## cobalt distannide in C2/m
DFT (r2SCAN) results
avg. Bader charge (Co): -0.46 e
avg. Bader charge (Sn): 0.23 e

## GeO4V in I-4
r2SCAN+U results
avg. Bader charge (Ge): 2.51 e
avg. Bader charge (V): 2.20 e
avg. Bader charge (O): -1.18 e

## Ba8Sr intermetallic in Cmcm
DFT (r2SCAN) results
avg. Bader charge (Sr): -0.78 e

## Zr5Zn4Ga intermetallic in P4/mmm
DFT (r2SCAN) results
avg. Bader charge (Zr): 1.08 e
avg. Bader charge (Zn): -1.07 e
avg. Bader charge (Ga): -1.14 e